First-principles data

monoclinic ZnN2H4Se (P21, No. 4), neutral nitrogen-on-selenium antisite defect, simulation box of 32 atoms
functional: PBE0
computed E_LUMO − E_HOMO: 2.403 eV
total magnetic moment per cell: 1 Bohr magnetons
largest local spin magnetic moment μ_spin: 0.593 Bohr magnetons

MnVSi2 (P21), (100) surface, 4.6 Å film
functional: PBEsol
EA: 4.6 eV

rhombohedral BiSbSeTe2 (R3m, No. 160), 2D slab, 2 layers thick
functional: PET-OMat-S+D3(BJ) (machine-learned potential)
cleaving energy: 0.4 J m⁻²

Janus PtSSe (P3m1, No. 156), 2D slab, 2 layers thick
functional: LDA
remark: doubtful
EA: 5.6 eV

orthorhombic TiTaSi4 (Amm2, No. 38)
functional: PW91
density of electronic states g(E) within roughly 0.2 eV on either side of the Fermi level: 0.431 states/eV per atom

tetragonal TiNbCN (I-4m2, No. 119)
functional: r²SCAN
density of electronic states g(E) within roughly 0.4 eV on either side of the Fermi level: 0.330 states/eV per atom

rock-salt BaS (Fm-3m), (110) surface, 8.9 Å film
functional: WC
remark: doubtful: it includes the strain energy of another functional's geometry
surface energy σ: 0.7 J m⁻²

PbSb2O6-type CaSb2O6 (P-31m), As substituting for Sb, 1 in 16
functional: r²SCAN
lattice parameter along the a axis: 5.231 angstrom
lattice parameter c: 5.037 angstrom
⟨dNN⟩ (dopant site, 6-fold coordination): 1.858 angstrom
per-atom volume change ΔV/V0: -0.874 %

MoSi2-type Au2Al (I4/mmm)
functional: LDA
mean atomic volume: 16 Å^3/atom

beta-Ge3N4(0001) surface (P63/m, No. 176), slab thickness = 7.7 Å
functional: PBE
EA: 5.1 eV

monoclinic Al2GaAs3 (Cc, No. 9)
functional: PBEsol
remark: doubtful
electron effective mass: 0.32 mₑ

ThCr2Si2-type BaRh2As2(101) surface, slab thickness = 7.7 Å
functional: r²SCAN
electron work function: 3.8 eV